Computed values

According to r2SCAN+SOC, Mg incorporated on the Ag sublattice (Mg_Ag) in Ca2Ag (I4/mmm, no. 139) (1 in every 9 substituted) has a substitution energy of 0.63 eV.
At the GGA-PBEsol level, Mg incorporated on the Al sublattice (Mg_Al) in NiAs-type AlAs (P63/mmc, no. 194) (1 in every 18 substituted) shows a substitution energy of -0.15 eV.
According to r²SCAN, Cr substituting for Mn in NaMnO4 (P21/c) (1 in 4) has a substitution energy of -0.50 eV.
According to r2SCAN+SOC, In incorporated on the Pd sublattice (In_Pd) (site 1 of 5) in MgPd14Sb (P4/mmm, no. 123) (1 in every 28 substituted) (remark: doubtful) has a substitution energy of -1.87 eV.
At the MS1 level, Ge incorporated on the Ga sublattice (Ge_Ga) in Ca3Ir2Ga (R-3c, no. 167) (1 in every 4 substituted) (remark: doubtful: it includes the strain energy of another functional's geometry) shows a substitution energy of -0.40 eV.
According to mBEEF, Ga incorporated on the Sn sublattice (Ga_Sn) in Mg8SiSn3 (Pm-3m, no. 221) (1 in every 6 substituted) (remark: doubtful: it includes the strain energy of another functional's geometry) has a substitution energy of 0.47 eV.
According to optB86b-vdW, Sn incorporated on the In sublattice (Sn_In) (site 2 of 6) in In6NP4As (P3m1, no. 156) (1 in every 18 substituted) (remark: doubtful: it includes the strain energy of another functional's geometry) has a substitution energy of 0.52 eV.
According to vdW-DF-C09, Hg incorporated on the Al sublattice (Hg_Al) (site 1 of 2) in GaAl3P4 (Pmm2, no. 25) (1 in every 12 substituted) (remark: doubtful: it includes the strain energy of another functional's geometry) has a substitution energy of 2.30 eV.
According to r²SCAN, Ga incorporated on the Ge sublattice (Ga_Ge) in CdGeO3 perovskite (1 in every 8 substituted) has a substitution energy of 0.95 eV.
At the MACE-MPA-0 (machine-learned potential) level, Sc substituting for Al in Pt3Al (P4/mbm) (1 in 8) shows a substitution energy of -1.11 eV.
According to r²SCAN, As incorporated on the Se sublattice (As_Se) (site 3 of 4) in Ti2WMoSe8 (Imm2, no. 44) (1 in every 16 substituted) (remark: doubtful: it includes the strain energy of another functional's geometry) has a substitution energy of 1.96 eV.
At the r²SCAN level, O substituting for N (site 1 of 3) in ZrNb2N3 (P-6m2) (1 in 24) shows a substitution energy of -1.31 eV.
According to HSE, Lu incorporated on the Hf sublattice (Lu_Hf) (site 2 of 3) in Hf3TiS8 (P2, no. 3) (1 in every 6 substituted) (remark: doubtful: it includes the strain energy of another functional's geometry) has a substitution energy of 0.66 eV.
According to GGA-PBEsol, Bi incorporated on the Te sublattice (Bi_Te) (3-fold site) in RuFeTe4 (P2/m, no. 10) (1 in every 16 substituted) has a substitution energy of 0.75 eV.
According to PET-OMAD-S (machine-learned potential), Cd incorporated on the Al sublattice (Cd_Al) (site 2 of 3) in In2Al3P5 (Cm, no. 8) (1 in every 9 substituted) has a substitution energy of 1.52 eV.
At the HSE level, Te incorporated on the Se sublattice (Te_Se) (site 1 of 2) in a sheet of Sb2Se3 (1 in every 18 substituted) (remark: doubtful: it includes the strain energy of another functional's geometry) shows a substitution energy of 0.34 eV.